First-principles data

compound  space group  system  functional  remark  bulk modulus [GPa]
Nb2VAl3  C2/m  -  GGA-PBEsol  -  154
Hg3ZnSeTe3  Pmm2  -  GGA-PBEsol  -  46
TaMo2Mn  Immm  -  GGA-PBEsol  -  263
LaAgZn2Al  Imm2  -  MACE-MPA-0 (machine-learned potential)  -  67
Cu2InGaO4  P-6m2  -  GGA-PBEsol  -  146
ordered Sc0.5In0.5N  R3m  -  vdW-DF-cx  -  134
W6AlSi  Pm-3  -  SevenNet-0 (machine-learned potential)  -  304
Y2CS  P63/mmc  -  GGA-PBEsol  -  112
MnCo2AgN  P4/mmm  -  GGA-PBEsol  -  187
Sc2SbSe  P4/mmm  -  GGA-PBEsol  -  79
CaTiPt2Ga  I-4m2  -  GGA-PBEsol  -  120
TiCr3N4  Pm-3m  -  BEEF-vdW  not the ground state  233
CaSn2Se3  Immm  -  LDA  -  58
Li2AcAlSe3S  Cm  -  PET-OMat-S+D3(BJ) (machine-learned potential)  -  55
MgZnC2N4  R-3m  (1,1) superlattice  PET-OMAD-S (machine-learned potential)  -  111
Ti2RhZn  Fm-3m  -  GGA-PBEsol  -  164
Ta3Pd  Pm-3n  -  optPBE-vdW  -  204
ScAu2Sn  I4/mmm  -  PET-OMAD-S (machine-learned potential)  doubtful  105
B5N4P  Imm2  -  PET-OMat-S (machine-learned potential)  -  292
Na2Ca2AsP  P-4m2  -  PET-OMat-S (machine-learned potential)  -  34
LiCaZn4Ga2Al2  C222  -  GGA-PBEsol  -  61
CuNiGe3O8  Cm  -  PET-OMat-S (machine-learned potential)  -  138
TiWS2Te2  P-6m2  -  rVV10  -  46
K2ZrTaO6  Fm-3m  -  HSE  -  172